{"compound": "trigonal Re2NiZn2TeO14", "space_group": "#163", "method": "r2SCAN+rVV10", "total magnetic moment per atom [μB per atom]": 0.00}
{"compound": "trigonal Ru12CrGe10As", "space_group": "#143", "method": "DFT-r2SCAN", "remark": "the magnetic order is undecided", "total magnetic moment per atom [μB per atom]": 0.12}
{"compound": "MgPH", "space_group": "P21/m", "method": "DFT-HSE06", "total magnetic moment per atom [μB per atom]": 0.00}
{"compound": "Sn(SO4)2", "space_group": "Pc", "method": "DFT-HSE06", "total magnetic moment per atom [μB per atom]": 0.00}
{"compound": "monoclinic Au2Ni9O13", "space_group": "#8", "method": "DFT-r2SCAN", "total magnetic moment per atom [μB per atom]": 0.00}
{"compound": "trigonal TaHf2Se6", "space_group": "#162", "method": "r2SCAN+rVV10", "total magnetic moment per atom [μB per atom]": 0.00}
{"compound": "cubic Pt3Li2P", "space_group": "#212", "method": "DFT-r2SCAN", "total magnetic moment per atom [μB per atom]": 0.00}
{"compound": "cubic Mn7TlO12", "space_group": "#204", "method": "DFT-r2SCAN", "total magnetic moment per atom [μB per atom]": 1.30}